Simulation summary

| formula | space group | system | functional | remark | result |
|---|---|---|---|---|---|
| bare monoclinic-phase ZrO$_{2}$ (-111) substrate | - | surface O atom (bonded to 2 Zr, and to C of the adsorbate; level with the adsorbate-free surface's top heavy atom) beside intact adsorbed dicobalt hexacarbonyl tert-butylacetylene, coverage 0.75 per nm² | r2SCAN ΔSCF on r2SCAN+rVV10 geometries | its lab check passed, but had no case like this; at best metastable, as a reacted form is lower | O 1s core-level shift excluding final-state screening, relative to the same line of the substrate 0.71 eV |
| BAs | F-43m, No. 216 | Au_B at the As core of the 90° Shockley partial dislocation, Burgers vector 1/6⟨112⟩, line along ⟨110⟩, glide plane (111), core structure: glide set, with the double-period reconstruction, one defect per 13.5 Å of line | r²SCAN | this method missed its lab check in Si; the core shifts or is rebuilt, so it depends on the defects' spacing; includes the potential of a charged line, which depends on the cell | segregation energy to the dislocation with E$_{F}$ at VBM + 0.11 eV, sign chosen so that positive means attraction 2.60 eV; segregation energy to the dislocation with E$_{F}$ at VBM + 0.54 eV, sign chosen so that positive means attraction 3.45 eV |
| TiF adsorbed on Al-terminated γ-TiAl(110) precovered with 17.5 Al per nm² | - | 1.37 nm² cell | rev-vdW-DF2 | - | total net Bader charge summed over the adsorbate atoms 0.47 e; Δφ on adsorption 0.35 eV; highest adsorbate normal-mode frequency (harmonic approximation) 684 cm⁻¹ |
| beta-Ga$_{2}$O$_{3}$ | C2/m, No. 12 | substitutional Nb on the Ga site (NbGa), octahedral Ga site, charge +2 | r2SCAN + T-matrix | not checked against measurements; the defect's scattering is probably a little low; a charged defect's resonance can depend on the cell's size | f$_{res}$,min from the phonon scattering phase shifts, sharp or broad resonance 2.7 THz |
| Si(100)(2×1) with 0.5 ML NH$_{2}$ and 0.5 ML H paired on each dimer, with NH$_{2}$ confined to one side of the row | - | O atom (bonded to 2 Si of the surface; O-surface Si 1.63 to 1.71 Å) of reacted RuO4 (split into ORu (on Si) and 3 × O (on Si)), coverage 0.85 per nm² | r2SCAN ΔSCF on r2SCAN+rVV10 geometries | not checked against measurements; other products may be lower | O 1s BE shift (reference: O attached to Ru in RuO$_{4}$ vapor) -4.33 eV; initial-state contribution to the O 1s core-level shift relative to O bonded to Ru in gas-phase RuO$_{4}$ -3.10 eV; O 1s core-level shift minus its initial-state part, relative to O bonded to Ru in gas-phase RuO$_{4}$ -1.23 eV |
| ordered Ga$_{0.25}$Al$_{0.75}$P | P-43m, No. 215 | Au interstitial (Au$_\text{i}$), an ordered alloy, with the pure elements as reservoirs | rev-vdW-DF2 with HSE06 band edges | a lower state may be missing; not checked against measurements | formation energy (E$_{F}$ = E$_{g}$/2) 2.46 eV; energetically most favorable charge state, Fermi level halfway between VBM and CBM 1 e |
| the reaction Ru(cymene)(tmm)* → Ru(cyclo[C(CH(CH3)2)CHCHC(CH2)CHCH])(tmm)* + H* on Ru(0001) precovered with 7.5 NH per nm² | - | 1.59 nm² cell, cymene: p-cymene, tmm: trimethylenemethane | RPBE//rev-vdW-DF2 | the layer has a lower arrangement that the search missed; the reactant is unbound in this method, so this means little | activation energy (E$_{a}$) relative to the adsorbed reactant state 2.54 eV |
| layered hexagonal GaN alloyed with Zn and Si (16.7% and 16.7% of the cation sublattice, respectively), flat layers imposed | - | clamped to the wurtzite phase's (0001) plane at -2% biaxial strain, one quasi-random Ga32Zn8Si8N48 cell | r²SCAN | not checked against measurements | cell parameter a 3.092 Å; lattice constant c 5.469 Å |
| bond-breaking step MoO$_{2}$I$_{2}$* → MoOI$_{2}$* + O* on aluminum-precovered molybdenum (110), 14.3 Al nm⁻² | - | 1.12 nm² cell | optB88-vdW//rev-vdW-DF2 | the same calculation in rev-vdW-DF2 missed its lab check on clean surfaces' barriers; it may split as it lands | activation energy (E$_{a}$) relative to the adsorbed reactant state 0.57 eV |
| amorphous 1:4:1 indium-gallium-zinc oxide | - | O atom (of a hydroxyl; neighbours Ga at 1.97 Å (which has 5 O), Ga at 2.03 Å (5 O); H at 0.976 Å; 0.98 Å from the defect) at interstitial H (charge +1; as a hydroxyl; nearest metals Ga at 2.5 Å, Ga at 2.5 Å, Ga at 2.7 Å, Ga at 2.7 Å and Ga at 2.8 Å), 1 eV broadening, energy scale calibrated to ZnO's measured peak | r2SCAN with half a core hole | not checked against measurements; a learned potential made the glass | O K-edge absorption intensity at the top of peak 1 of 3 (as a cross section) 1.14 Mb; O K-edge absorption cross section at the 2nd of 3 peaks 0.98 Mb; O K-edge XANES peak cross-section (peak 3 of 3) 1.03 Mb |
| a-Ga-Zn-O (cation ratio Ga:Zn = 1:2) | - | Zn atom (with a share of the trapped electrons; neighbours O at 2.00, 2.18 and 2.19 Å; nearest metal Ga at 2.52 Å; 1.5 Å from the defect) at an O vacancy (charge 0; the missing O was bonded to 2 Ga and 1 Zn; nearest metals Zn at 1.5 Å, Ga at 1.9 Å, Ga at 2.4 Å, Zn at 3.2 Å and Zn at 3.4 Å) | LAK ΔSCF on r2SCAN geometries | not checked against measurements; a learned potential made the glass | Zn 2p core-level binding energy shift relative to the Zn average in the defect-free film 0.59 eV |
| a-In-Zn-O (cation ratio In:Zn = 1:5) | - | H atom (neighbours Zn at 1.66 Å (which has 3 O), Zn at 1.68 Å (3 O); nearest O at 2.56 and 2.59 Å) at interstitial H (charge -1; as H on metal; nearest metals Zn at 1.7 Å, Zn at 1.7 Å, Zn at 2.6 Å, In at 2.6 Å and In at 3.3 Å) | HSE06 on r2SCAN geometries | such values missed their lab check, which had only other elements; a learned potential made the glass; usually not the lowest form at this charge | C_Q(²H) -0.046 MHz; EFG asymmetry parameter η 0.51 |
| polar orthorhombic (Pca21) HfO2 with La on 12.5% of the cation sites, Si on 6.25% of the cation sites and compensating vacancies on 3.12% of the O sites | - | stress-free, one quasi-random Hf26La4Si2O62 cell, single domain, axis 1 the long one and 3 along the polarization as counted from fluorite | HSE06 | not checked against measurements | piezoelectric stress coefficient e$_{33}$ -0.65 C/m²; piezoelectric stress coefficient e$_{31}$ -1.00 C/m²; piezoelectric stress coefficient e$_{32}$ -0.44 C/m²; piezoelectric stress coefficient e$_{15}$ 0.38 C/m²; piezoelectric stress coefficient e$_{24}$ 1.18 C/m² |
| amorphous Ga-Zn oxide (Ga:Zn = 1:5) | - | O atom (neighbours Zn at 1.97 Å (which has 3 O), Zn at 1.98 Å (4 O), Zn at 1.98 Å (3 O), Zn at 1.98 Å (4 O); 2.65 Å from the defect) at an O vacancy (charge 0; the missing O was bonded to 4 Zn; nearest metals Zn at 1.5 Å, Zn at 1.8 Å, Zn at 1.9 Å, Zn at 2.5 Å and Zn at 3.3 Å), 1 eV broadening, energy scale calibrated to ZnO's measured peak | LAK with a full core hole on r2SCAN geometries | such values missed their lab check; a learned potential made the glass | oxygen K-edge XAS onset (0.25 Mb cross-section threshold) 531.61 eV; normalized first moment of the O K-edge XAS spectrum over 528–548 eV 538.82 eV; O K-edge XAS peak position (1st of 3 peaks) 533.1 eV; absorption peak position E$_{peak}$ at the O K edge (peak 2 of 3) 538.0 eV; oxygen K-edge NEXAFS peak position (3rd peak out of 3) 542.9 eV |
| 180° domain wall on the (110) plane of Pca2_1 Hf$_{0.75}$Zr$_{0.25}$O$_{2}$ | - | a twin that exchanges a and b, by the operation (b,-a,-c), cations ordered with one Zr in each 12-atom cell | r2SCAN+rVV10 | not checked against measurements | difference in polarization between the two sides of the wall, O staying in its cation tetrahedron 108.0 μC/cm2; dilatation normal to the domain wall 7 pm |
| InP (F-43m) with Ca on 1.56% of the In sites (3.1×10²⁰ cm⁻³) | - | periodic array of neutral dopants, at the undoped r2SCAN+rVV10 lattice, no spin-orbit coupling | TASK on r2SCAN geometries | the same calculation in HSE06 missed its lab check | energy upshift ΔE of the fundamental absorption edge 0.214 eV; optical m* for p-type carriers 0.569 m_e; Drude plasma frequency 0.862 eV |
| single Nb adatom at an A step (with a square microfacet) of Cu(111) | - | - | transition-state theory on RPBE with r2SCAN+rVV10's prefactor | the same calculation in r2SCAN+rVV10 missed its lab check on barriers; the adatom is metastable, as it's lower once it enters or rearranges the surface | downhill hop rate across the step edge, per path, 25 °C 0.0048 s⁻¹; downhill hop rate across the step edge, per path, 100 °C 4.0 s⁻¹; downhill hop rate across the step edge, per path, 250 °C 8500 s⁻¹; downhill hop rate across the step edge, per path, 400 °C 590000 s⁻¹ |
| C vacancy with added 4 H near the interface of SiO2 on the polar faces of 4H-SiC | - | 3.8 Å into the 4H-SiC from interface 1, the Si face, (0001), of 4H-SiC against SiO2 | HISS | one site in one model; the same calculation in HSE06 missed its lab check | trap energy E$_{T}$ − E$_{V}$ for the +2/0 transition, with E$_{V}$ of 4H-SiC 0.88 eV |
| bixbyite Sc$_{2}$O$_{3}$ | - | substitutional F on the O site next to substitutional N on the O site (FO–NO), charge -1, C1 symmetry, local vibrational mode: the only one, mainly a stretch of Sc-N | PBEsol at r2SCAN's lattice | its lab check passed, but had no case like this; may lie within the host's longitudinal optical band | vibrational frequency in the harmonic approximation 710 cm⁻¹ |
| α-Al$_{2}$O$_{3}$ | R-3c, No. 167 | substitutional Pb on the Al site (PbAl), charge 0, spin 1/2, about C3 symmetry, nucleus: O with 3 Al at 1.84 to 1.96 Å and 1 Pb at 2.33 Å, 2.33 Å from the atom with the most spin, mean of 3 alike | r2SCAN on HSE06 geometries | in a test radical the isotropic part was over 25% off the all-electron value | ¹⁷O A$_{iso}$ -24.5 MHz; anisotropic part b of the ¹⁷O hyperfine interaction (A∥ = a$_{iso}$ + 2b) -7.87 MHz |
| CHC(O)CHC(O)O(a) → CC(O)CHC(O)O(a) + H(a) on the Pt(111) facet | - | - | optB88-vdW//rev-vdW-DF2 | not checked against measurements | ΔE$_{r}$ (each adsorbed species calculated separately) 0.18 eV |
| CH$_{3}$CH$_{2}$CCH(ads) on CoSi$_{2}$(110) with Co/Si termination | - | - | RPBE//rev-vdW-DF2 | the same calculation in rev-vdW-DF2 missed its lab check on binding energies | G$_{ads}$ (harmonic), 10 Pa, 200 °C -0.25 eV; G$_{ads}$ (harmonic), 10 Pa, 300 °C 0.03 eV; G$_{ads}$ (harmonic), 10 Pa, 400 °C 0.32 eV |
| bulk solid phase of InF$_{3}$ | R-3c | etch reaction InF3(s) + 3 Hdmae(g) → In(dmae)3(g) + 3 HF(g) (dmae = 2-dimethylaminoethoxide) | RPBE//r2SCAN+rVV10 | only r2SCAN+rVV10 has a lab check's verdict | overall ΔE per removed atom 2.55 eV |
| amorphous SiO2 with 2.1 OSiMe3 and 2.1 OH per nm² | - | C atom (in C6H10; bonded to 2 C, and to Si of the surface) of reacted 3-hexyne (turned into C7H13 (with CH3 from the slab, on Si)), coverage 0.69 per nm² | HSE06 ΔSCF on r2SCAN+rVV10 geometries | not checked against measurements; one small patch, and a learned potential made the glass; the surface is metastable, as it has a lower form; other products may be lower | core-level C 1s binding-energy shift (relative to C bonded to 2 C in gaseous hexyne) -1.54 eV |
| splitting of adsorbed Si$_{2}$Cl$_{6}$ into adsorbed SiCl$_{2}$SiCl$_{3}$ and one Cl adatom on the Si-terminated (112) face of tetragonal MoSi$_{2}$ precovered with chlorine at an areal density of 6.5 atoms/nm² | - | 1.24 nm² cell | RPBE//rev-vdW-DF2 | the saddle has no imaginary mode on a rigid slab; the surface itself rearranges; the layer rearranges into a higher form than its reference, and a lower one may exist; may include a further rebuilding of the surface; the barrier may be too low, as DFT didn't follow the whole path | transition-state level on the energy profile, with the gas-phase reactant as zero 2.80 eV |
| bare TiN(100) | - | reaction MgCp2 → Mg(C5H5)* + C5H5* (dissociative adsorption), 1.16 nm² cell | r2SCAN+rVV10 | a structure isn't fully relaxed | ΔE$_{ZPE}$ of the product state, referenced to the separated reactants -0.04 eV |
| NiSi | Pnma | interstitial P, P takes a site of Si and pushes that atom out, under 1 bar of P2, if no compound forms | RPBE on rescaled r2SCAN geometries | not checked against measurements; the lowest interstitial has a host atom off its site, which may take a high barrier to reach; in the undisturbed crystal it would dissolve less, bind to vacancies much more strongly and perhaps move faster | log₁₀ c$_{eq}$ (dissolved P atoms per host atom, T = 100 °C) -30.5; log₁₀ c$_{eq}$ (dissolved P atoms per host atom, T = 400 °C) -18.9; log₁₀ c$_{eq}$ (dissolved P atoms per host atom, T = 800 °C) -13.5 |
| GeSe (amorphous) | - | reaction Ge-Ge + NH3 → Ge-NH2 + H-Ge of one molecule with one Ge-Ge bond, at one 2.5 Å bond picked for a low transition state, with the attacked Ge bonded to 4 Ge, and the leaving Ge to 3 Se and 1 Ge at angles of 92°, 93° and 148° to the bond, at the transition state | r2SCAN+rVV10 | a learned potential made the glass; a higher saddle may lie on the way | net charge on the attacked Ge by Bader partitioning 0.54 e; QTAIM charge of the leaving Ge atom 0.86 e; Bader charge on the N atom of the molecule -1.31 e; Bader charge of the transferred hydrogen 0.00 e |
| amorphous 2:3:1 indium-gallium-zinc oxide | - | O atom (bonded to 2 Ga and 1 Zn; 3.90 Å from the defect) at an O vacancy with one H 2.0 Å away (charge -1; as H on metal; the missing O was bonded to 1 In and 2 Ga; the metals nearest to the vacant site are In at 1.5 Å, Ga at 2.0 Å, Ga at 2.6 Å, Zn at 3.3 Å and Ga at 3.4 Å) | r²SCAN | such values missed their lab check; a learned potential made the glass; it may ionize in a larger cell; metals trap two of the electrons, and in HSE06 such forms are almost never as stable as charge +1 | ¹⁷O quadrupole coupling constant (C_Q) 5.30 MHz; EFG asymmetry parameter η 0.61 |
| amorphous In-Ga oxide (In:Ga = 1:2) | - | In atom (neighbours O at 2.05, 2.11, 2.13, 2.25 and 2.26 Å; nearest metal Ga at 3.01 Å; 5.11 Å from the defect) at an O vacancy with one H 3.7 Å away (charge 0; as H on metal; the missing O was bonded to 3 Ga; the metals nearest to the vacant site are Ga at 1.8 Å, Ga at 1.9 Å, In at 2.7 Å, Ga at 2.9 Å and Ga at 3.8 Å) | LAK on r2SCAN geometries | not checked against measurements; a learned potential made the glass; the isotropic part lacks core polarization; this form is never the stable one in HSE06 | ¹¹⁵In isotropic hyperfine coupling constant 62.3 MHz; principal ¹¹⁵In hyperfine coupling constant of least magnitude 60.9 MHz; principal value of A(¹¹⁵In) with the second-largest magnitude 61.2 MHz; ¹¹⁵In hyperfine interaction along the principal axis of strongest coupling 64.8 MHz |
| GaAs(110) with 1 ML OH atop surface Ga and 1 ML H atop surface As (one per site) | - | loss peak (mostly the O-H stretch of OH bonded to Ga) in the infrared difference spectrum (after less before, reacting groups only, field normal to the surface, 20 cm-1 line width) of the step O-H* + SiMe3(NMe2) → O-SiMe3* + HNMe2, 1.4 nm² cell | r2SCAN+rVV10 | the product may have lower forms | vibrational frequency in the harmonic approximation 3785 cm⁻¹ |
| amorphous SiBCN with 8% H (modelled as Si28B24N54C8H10) | - | reaction B-N + HBr → B-Br + H-N of one molecule with one B-N bond, at one 1.44 Å bond picked as typical, with the attacked B bonded to 2 N and 1 C, and the leaving N to 2 B and 1 Si at angles of 98° and 129° to the bond | transition-state theory on r2SCAN+rVV10 | not checked against measurements; the glass is a bond-switching model; the attacked bond doesn't fully break; no tunnelling or back reaction | decadic logarithm of the kinetic prefactor in s⁻¹ with the zero-point vibrational term at 25 °C 14.0; decadic logarithm of the kinetic prefactor in s⁻¹ with the zero-point vibrational term at 400 °C 13.5; decadic logarithm of the kinetic prefactor in s⁻¹ with the zero-point vibrational term at 900 °C 13.4 |